Within PW91, Ga replacing Ge (site 1 of 3) in ordered Ge0.375Si0.625 in P1, #1 (substituted fraction x = 1/12) (remark: doubtful: it includes the strain energy of another functional's geometry) is found to have a substitution energy of 0.43 eV.

The (11-20) surface of Ga3AlAs2Sb2 in P3m1 (6.3 Å film) was studied in PBE+D3, where its VBM depth below vacuum equals 4.91 eV.

In replacing Pb in ScPb2TaO6 in Amm2, #38 (substituted fraction x = 1/6) was studied in SevenNet-l3i5 (machine-learned potential), where its substitution energy equals 0.76 eV.

The (110) surface plane of AlCu in P4/mmm, #123 (11.8 Å thick film) was studied in r²SCAN, where its theoretical bandgap equals 0.00 eV. Experiment gives bulk AlCu (body-centered orthorhombic) a band gap of 0 eV (metallic, no gap).

BaCuRuAs2 in I-4m2, #119 was studied in MACE-MPA-0 (machine-learned potential), where its elastic stiffness c44 equals 35.63 GPa, its νH equals 0.308, its longitudinal wave velocity of the polycrystalline aggregate equals 3.701 km s⁻¹, its transverse wave speed cT in a polycrystalline solid equals 1.951 km s⁻¹ and its elastic Debye temperature θD equals 233.5 K.

A neutral Te monovacancy (next to 3 Pb and 3 Sn) in PbCdSnTe3 in P3m1, #156 (periodic cell with 24 atoms) was studied in rev-vdW-DF2, where its electronic DOS in a window of about ±0.4 eV centered on the Fermi energy equals 0.272 states/eV per atom.

ordered PbS0.8Se0.2 in C2/m, #12 was studied in GGA-PBE, where its mean atomic volume equals 27.7 Å^3/atom.

The (010) surface plane of BeZn2S2Se in Imm2, #44 (5.6 Å thick film) was studied in MACE-MPA-0 (machine-learned potential), where its specific surface energy equals 0.51 J/m^2.